Pb2SSe (space group R-3m), (11-20) surface, 4.3 Å film | PBE | surface energy 0.2 J/m²
cristobalite-type BAsO4 (space group I-4), (100) surface, 4.6 Å film | r2SCAN | surface energy 1.7 J/m²
hexagonal Gd2O3 (space group P-3m1), (0001) surface, 5.8 Å film | PET-OMat-S+D3(BJ) (machine-learned potential) | surface energy 1.0 J/m²
HgTe (space group F-43m), (110) surface, 6.9 Å film | PBE (remark: doubtful: it includes the strain energy of another functional's geometry) | surface energy 0.1 J/m²
(10-10) hcp Y surface (space group P63/mmc, No. 194), 15.6 Å thin film | PBEsol | surface energy 1.1 J/m²
(100) Ga3As2Sb surface (space group I-4m2, No. 119), 6.2 Å thin film | PET-MAD-S 1.6 (machine-learned potential) | surface energy 0.7 J/m²
(11-20) WC-type MoC surface, 8.7 Å thin film | PET-MAD-S 1.6 (machine-learned potential) | surface energy 3.5 J/m²
(11-20) Au2CuSn3 surface (space group R-3c, No. 167), 3.7 Å thin film | PET-OMAD-S (machine-learned potential) | surface energy 0.6 J/m²
(11-20) AlCu surface (space group P-6m2, No. 187), 9.8 Å thin film | revPBE (remark: doubtful: it includes the strain energy of another functional's geometry) | surface energy 1.0 J/m²
PdAu (space group P4/nmm), (100) surface, 5.7 Å film | r2SCAN (remark: doubtful: it includes the strain energy of another functional's geometry) | surface energy 1.4 J/m²
alpha-WB (space group I41/amd), (110) surface, 5.5 Å film | vdW-DF (remark: doubtful: it includes the strain energy of another functional's geometry) | surface energy 2.3 J/m²
(11-20) TiCu surface (space group P-6m2, No. 187), 4.0 Å thin film | PBEsol | surface energy 1.8 J/m²
AuAgZn2 (space group Fm-3m), (110) surface, 4.4 Å film | WC (remark: doubtful: it includes the strain energy of another functional's geometry) | surface energy 0.9 J/m²
monoclinic InGaO3 (space group C2/m), (100) surface, 12.7 Å film | TPSS (remark: doubtful: it includes the strain energy of another functional's geometry) | surface energy 0.4 J/m²
(11-20) AgCrTe2 surface (space group P-3m1, No. 164), 4.2 Å thin film | PET-OMat-S (machine-learned potential) | surface energy 0.2 J/m²
NaInTe2 (space group I4/mcm), (101) surface, 8.1 Å film | MACE-MPA-0 (machine-learned potential) | surface energy 0.3 J/m²
(110) HfZrN2 surface (space group P4/mmm, No. 123), 6.8 Å thin film | rVV10 (remark: doubtful: it includes the strain energy of another functional's geometry) | surface energy 1.6 J/m²
(11-20) MgNiO2 surface (space group R-3m, No. 166), 9.0 Å thin film | LDA (remark: doubtful: it includes the strain energy of another functional's geometry) | surface energy 2.3 J/m²
half-Heusler ScPdSb (space group F-43m), (110) surface, 11.1 Å film | PET-OMAD-S (machine-learned potential) | surface energy 1.3 J/m²
L12 Au3Ag (space group Pm-3m), (111) surface, 4.7 Å film | EAM (force field) | surface energy 0.9 J/m²
(001) tetragonal WSi2 surface (space group I4/mmm, No. 139), 3.9 Å thin film | LDA | surface energy 2.7 J/m²
(110) TiMoSi4 surface (space group F222, No. 22), 6.1 Å thin film | rVV10 (remark: doubtful: it includes the strain energy of another functional's geometry) | surface energy 2.4 J/m²
(11-20) In2NP surface (space group P3m1, No. 156), 5.8 Å thin film | PET-OMat-S (machine-learned potential) | surface energy 0.5 J/m²
(100) GeSiO4 surface (space group Pmn21, No. 31), 8.4 Å thin film | PET-OMAD-S (machine-learned potential) | surface energy 2.2 J/m²
CuPt (space group P4/mmm), (110) surface, 9.8 Å film | PET-OMat-S (machine-learned potential) | surface energy 1.7 J/m²
(100) TiNiGe surface (space group Pnma, No. 62), 12.4 Å thin film | PBEsol | surface energy 2.5 J/m²
(11-20) hexagonal ZnSe surface, 6.1 Å thin film | Stillinger-Weber (force field) | surface energy 1.0 J/m² [measured: ZnSe (F-43m): surface energy = 0.6 J/m² ((110) face, fracture energy, fracture experiments)]
zinc-blende HgSe (space group F-43m), (110) surface, 20.0 Å film | Stillinger-Weber (force field) | surface energy 0.5 J/m²
(100) Cd2SSe surface (space group P4/nmm, No. 129), 8.0 Å thin film | PBEsol | surface energy 0.4 J/m²
TaNbC2 (space group R-3m), (11-20) surface, 4.7 Å film | LDA | surface energy 3.8 J/m²
(11-20) wurtzite GaSb surface (space group P63mc, No. 186), 12.8 Å thin film | LDA | surface energy 0.6 J/m²
(11-20) YTaC2 surface (space group R-3m, No. 166), 4.9 Å thin film | LDA | surface energy 3.1 J/m²